With LAK on r²SCAN geometries, we obtain for a Ga atom (neighbours O at 1.82, 1.87, 1.94 and 1.97 Å; nearest metal Ga at 2.84 Å; 1.64 Å from the defect) at an O vacancy with one H 2.3 Å away (charge 0; as H on metal; the missing O was bonded to 3 Ga; the metals nearest to the vacant site are Ga at 1.6 Å, Ga at 1.7 Å, Ga at 1.9 Å, Zn at 3.2 Å and Ga at 3.3 Å) in amorphous Ga-Zn oxide (Ga:Zn = 5:1) (remark: a learned potential made the glass; this form is never the stable one in HSE06) a Ns↑ − Ns↓ in the atom's PAW sphere of 0.034 electrons, a p component of the local spin magnetization in the PAW sphere of 0.034 electrons and a d contribution to the atomic spin moment inside the PAW sphere of 0.013 electrons.
With LAK on r²SCAN geometries, we obtain for a Ga atom (neighbours O at 1.83, 1.87, 1.87 and 1.88 Å; nearest metal Ga at 2.97 Å; 4.08 Å from the defect) at an O vacancy with one H 3.4 Å away (charge 0; as H on metal; the missing O was bonded to 3 Ga; the metals nearest to the vacant site are Ga at 2.2 Å, Ga at 2.4 Å, Ga at 2.6 Å, Ga at 3.1 Å and Ga at 3.3 Å) in amorphous Ga₂O₃ (a-Ga₂O₃) (remark: a learned potential made the glass; this form is never the stable one in HSE06) a Ns↑ − Ns↓ in the atom's PAW sphere of 0.002 electrons, a p component of the local spin magnetization in the PAW sphere of 0.003 electrons and a d contribution to the atomic spin moment inside the PAW sphere of 0.001 electrons.
Calculations on a Zn atom (neighbours O at 1.96, 2.06, 2.09 and 2.23 Å; nearest metal Zn at 2.72 Å; 5.21 Å from the defect) at an O vacancy holding one H (charge 0; as H on metal; the missing O was bonded to 2 Ga and 1 Zn; nearest metals Zn at 1.6 Å, Ga at 2.0 Å, Ga at 2.6 Å, Ga at 3.2 Å and Zn at 3.2 Å) in a-Ga-Zn-O (cation ratio Ga:Zn = 1:2) with LAK on r²SCAN geometries (remark: a learned potential made the glass; it may ionize in a larger cell; this form is never the stable one in HSE06) yield a Ns↑ − Ns↓ in the atom's PAW sphere of 0.032 electrons, a p component of the local spin magnetization in the PAW sphere of 0.040 electrons and a d contribution to the atomic spin moment inside the PAW sphere of 0.019 electrons.
Calculations on an O atom (neighbours Ga at 1.87 Å (which has 4 O), Zn at 1.90 Å (3 O), In at 2.25 Å (6 O); 3.27 Å from the defect) at an O vacancy holding one H (charge 0; as H on metal; the missing O was bonded to 1 In, 1 Ga and 2 Zn; nearest metals In at 1.6 Å, Zn at 2.3 Å, Zn at 2.4 Å, Ga at 2.4 Å and Ga at 3.5 Å) in amorphous In-Ga-Zn-O (In:Ga:Zn = 1:1:2) with HSE06 on r²SCAN geometries (remark: a learned potential made the glass; this form is never the stable one in HSE06) yield a Ns↑ − Ns↓ in the atom's PAW sphere of 0.003 electrons and a p component of the local spin magnetization in the PAW sphere of 0.057 electrons.
Calculations on a Ga atom (neighbours O at 1.85, 1.88 and 1.90 Å; H at 2.07 Å; nearest metal Ga at 2.92 Å; 1.83 Å from the defect) with the most spin in its sphere at an O vacancy holding one H (charge 0; as H on metal; the missing O was bonded to 2 Ga and 1 Zn; nearest metals Ga at 1.8 Å, Ga at 1.9 Å, Zn at 2.1 Å, Zn at 3.5 Å and In at 3.7 Å) in amorphous In-Ga-Zn-O (In:Ga:Zn = 1:4:1) with HSE06 on r²SCAN geometries (remark: a learned potential made the glass; it may ionize in a larger cell; this form is never the stable one in HSE06) yield a Ns↑ − Ns↓ in the atom's PAW sphere of 0.145 electrons, a p component of the local spin magnetization in the PAW sphere of 0.104 electrons and a d contribution to the atomic spin moment inside the PAW sphere of 0.005 electrons.
With DFT (r2SCAN), we obtain for a Zn atom (neighbours O at 1.96, 2.01, 2.16 and 2.20 Å; H at 1.73 Å; nearest metal Ga at 3.09 Å; 1.73 Å from the defect) at an O vacancy with one H 2.3 Å away (charge 0; as H on metal; the missing O was bonded to 1 Ga and 2 Zn; the metals nearest to the vacant site are Ga at 1.7 Å, Zn at 1.8 Å, Zn at 2.2 Å, Zn at 2.6 Å and Ga at 3.2 Å) in amorphous In-Ga-Zn-O (In:Ga:Zn = 1:3:6) (remark: a learned potential made the glass; this form is never the stable one in HSE06) a Ns↑ − Ns↓ in the atom's PAW sphere of 0.009 electrons, a p component of the local spin magnetization in the PAW sphere of 0.018 electrons and a d contribution to the atomic spin moment inside the PAW sphere of 0.012 electrons.
Calculations on an In atom (neighbours O at 1.98, 1.99, 2.08 and 2.10 Å; nearest metal In at 3.20 Å; 5.45 Å from the defect) at an O vacancy holding one H (charge 0; as H on metal; the missing O was bonded to 2 In and 1 Ga; nearest metals Ga at 2.1 Å, In at 2.4 Å, In at 2.8 Å, In at 3.2 Å and In at 3.5 Å) in amorphous In-Ga-Zn oxide (In:Ga:Zn = 10:1:1) with HSE06 on r²SCAN geometries (remark: a learned potential made the glass; it may ionize in a larger cell; this form is never the stable one in HSE06) yield a Ns↑ − Ns↓ in the atom's PAW sphere of 0.004 electrons, a p component of the local spin magnetization in the PAW sphere of 0.000 electrons and a d contribution to the atomic spin moment inside the PAW sphere of 0.000 electrons.
Calculations on a Ga atom (neighbours O at 1.80, 1.90 and 1.98 Å; nearest metal In at 2.99 Å; 1.69 Å from the defect) with the most spin in its sphere at an O vacancy with one H 3.4 Å away (charge 0; as H on metal; the missing O was bonded to 3 In and 1 Zn; the metals nearest to the vacant site are Ga at 1.7 Å, In at 1.8 Å, In at 2.3 Å, Zn at 2.9 Å and In at 3.6 Å) in amorphous In-Ga-Zn-O (In:Ga:Zn = 2:1:1) with LAK on r²SCAN geometries (remark: a learned potential made the glass; this form is never the stable one in HSE06) yield a Ns↑ − Ns↓ in the atom's PAW sphere of 0.126 electrons, a p component of the local spin magnetization in the PAW sphere of 0.108 electrons and a d contribution to the atomic spin moment inside the PAW sphere of 0.001 electrons.
Calculations on an H atom (neighbours In at 1.92 Å (which has 4 O), In at 2.16 Å (5 O); nearest O at 2.53 and 2.68 Å) at an O vacancy holding one H (charge 0; as H on metal; the missing O was bonded to 1 In, 1 Ga and 1 Zn; nearest metals Zn at 1.7 Å, Ga at 1.8 Å, In at 2.3 Å, Zn at 3.4 Å and Zn at 3.5 Å) in amorphous In-Ga-Zn-O (In:Ga:Zn = 5:1:6) with HSE06 on r²SCAN geometries (remark: a learned potential made the glass; it may ionize in a larger cell; this form is never the stable one in HSE06) yield a Ns↑ − Ns↓ in the atom's PAW sphere of 0.016 electrons.
With HSE06 on r²SCAN geometries, we obtain for an In atom (neighbours O at 2.05, 2.05, 2.05 and 2.07 Å; nearest metal Ga at 3.16 Å; 4.93 Å from the defect) at an O vacancy with one H 3.1 Å away (charge 0; as H on metal; the missing O was bonded to 1 In and 2 Ga; the metals nearest to the vacant site are Ga at 1.9 Å, Ga at 2.2 Å, In at 2.2 Å, Ga at 2.6 Å and Ga at 3.5 Å) in amorphous In-Ga oxide (In:Ga = 1:1) (remark: a learned potential made the glass; it may ionize in a larger cell; this form is never the stable one in HSE06) a Ns↑ − Ns↓ in the atom's PAW sphere of 0.002 electrons, a p component of the local spin magnetization in the PAW sphere of 0.000 electrons and a d contribution to the atomic spin moment inside the PAW sphere of 0.000 electrons.
Calculations on an In atom (neighbours O at 2.07, 2.15, 2.21 and 2.34 Å; nearest metal In at 3.02 Å; 2.2 Å from the defect) with the most spin in its sphere at an O vacancy holding one H (charge 0; as H on metal; the missing O was bonded to 1 In and 3 Zn; nearest metals Zn at 2.0 Å, Zn at 2.0 Å, In at 2.2 Å, Zn at 2.8 Å and In at 3.0 Å) in amorphous In-Ga-Zn-O (In:Ga:Zn = 3:1:1) with LAK on r²SCAN geometries (remark: a learned potential made the glass; it may ionize in a larger cell; this form is never the stable one in HSE06) yield a Ns↑ − Ns↓ in the atom's PAW sphere of 0.077 electrons, a p component of the local spin magnetization in the PAW sphere of 0.054 electrons and a d contribution to the atomic spin moment inside the PAW sphere of 0.004 electrons.
Calculations on an O atom (neighbours Ga at 1.89 Å (which has 5 O), Zn at 2.01 Å (4 O), In at 2.20 Å (5 O), In at 2.21 Å (5 O); 2.87 Å from the defect) at an O vacancy with one H 2.9 Å away (charge 0; as H on metal; the missing O was bonded to 3 In; the metals nearest to the vacant site are In at 2.1 Å, In at 2.5 Å, In at 2.6 Å, Ga at 2.7 Å and Ga at 3.1 Å) in amorphous In-Ga-Zn oxide (In:Ga:Zn = 2:1:3) with HSE06 on r²SCAN geometries (remark: a learned potential made the glass; the structure isn't a minimum in HSE06; it may ionize in a larger cell; this form is never the stable one in HSE06) yield a Ns↑ − Ns↓ in the atom's PAW sphere of 0.008 electrons and a p component of the local spin magnetization in the PAW sphere of 0.054 electrons.